Task: estimate the r²SCAN result for the (101) surface of Hf2TiNb3O9N3 in P21.
Answer: E$_{vac}$ − E$_{VBM}$ 6.57 eV

Task: estimate the r²SCAN result for the (2-1-16) surface of BaMgNi2O6 in R-3 (no spin).
Answer: E$_{vac}$ − E$_{VBM}$ 5.19 eV

Q: What does r2SCAN+rVV10 give for the (10-1) surface of Fe2VSe3 in P21/m?
A: The E$_{vac}$ − E$_{VBM}$ is 5.09 eV.

Task: estimate the r²SCAN result for the (100) face of CdZnSbAs in Pca2$_1$.
Answer: E$_{vac}$ − E$_{VBM}$ 4.78 eV

Q: What does r²SCAN give for the (11-26) surface of AlCl3 in R-3c?
A: The E$_{vac}$ − E$_{VBM}$ is 8.07 eV.

Q: What does r2SCAN+rVV10 give for the (010) face of CdAlSbSe in Pmn2$_1$?
A: The E$_{vac}$ − E$_{VBM}$ is 4.94 eV.

Task: estimate the r²SCAN result for the (11-20) surface of CsFeF6 in R-3.
Answer: E$_{vac}$ − E$_{VBM}$ 9.47 eV

Q: What does r²SCAN give for the (001) face of KAg$_2$SbS$_4$ in I$\bar{4}$2m?
A: The E$_{vac}$ − E$_{VBM}$ is 5.50 eV.

Q: What does GGA-PBEsol give for the (21$\bar{3}$1) face of La$_3$GaO$_6$ in R$\bar{3}$?
A: The E$_{vac}$ − E$_{VBM}$ is 4.82 eV.

Task: estimate the r²SCAN result for the (111) face of Cs$_6$TlMnO$_6$ in P2$_1$/m.
Answer: E$_{vac}$ − E$_{VBM}$ 2.12 eV

Q: What does r²SCAN give for the (001) face of ScSbS$_3$ in Pnma?
A: The E$_{vac}$ − E$_{VBM}$ is 6.04 eV.

Task: estimate the r²SCAN result for the (110) face of yttrium aluminum gallium garnet (Y$_3$Ga$_3$Al$_2$O$_{12}$).
Answer: E$_{vac}$ − E$_{VBM}$ 5.97 eV